{"compound": "LiP4N7", "space_group": "C2/c", "method": "r2SCAN", "m*_DOS (electrons) [m_e]": 1.3, "conduction-band effective DOS at 300 K [cm⁻³]": 3.7e+19, "energy offset of the second conduction band from the first [eV]": 0.58, "hole eff. mass [m_e]": 1.5, "density-of-states mass md* for holes [m_e]": 7.0, "effective valence band density of states (300 K) [cm⁻³]": 4.7e+20}
{"compound": "Ga3Hf", "space_group": "Pm-3m", "method": "r2SCAN", "hafnium electric field gradient (Vzz) [×10²¹ V/m²]": 0.00, "gallium electric field gradient (Vzz) [×10²¹ V/m²]": 7.85, "ηQ(Ga)": 0.00, "absolute value of the nuclear quadrupole coupling constant of gallium [MHz]": 32.5, "Ga NQR frequency ν_NQR (highest line) [MHz]": 16.2}
{"compound": "Co3Ti2Mg", "space_group": "P4/mmm", "method": "r2SCAN", "Ti 3d electron count per atom (filled states)": 3.0, "occupied Ti 3d band center relative to the Fermi level [eV]": -2.28, "Co 3d electron count per atom (filled states)": 7.9, "occupied Co 3d band center relative to the Fermi level [eV]": -2.05}
{"compound": "InOF", "space_group": "Fddd", "method": "GW (G0W0 from r2SCAN)", "calculated energy gap [eV]": 3.73}
{"compound": "Rb2GeOSe2", "space_group": "P-1", "method": "r2SCAN+rVV10", "ΔEf [eV/atom]": -1.37}
{"compound": "V3SBr6Cl", "space_group": "Cm", "method": "r2SCAN+U+rVV10", "average V Bader charge [e]": 1.62, "average S Bader charge [e]": -0.92, "average Br Bader charge [e]": -0.54, "average Cl Bader charge [e]": -0.68}
{"compound": "Cu2Al2TeSe3", "space_group": "C2", "method": "HSE06", "calculated Eg (direct) [eV]": 2.09, "calculated electronic band gap Eg with SOC included [eV]": 2.00, "calculated lowest direct energy gap with spin–orbit effects [eV]": 2.00}
{"compound": "Ce3K2S6", "space_group": "C2/m", "method": "r2SCAN+rVV10", "ΔEf [eV/atom]": -2.10}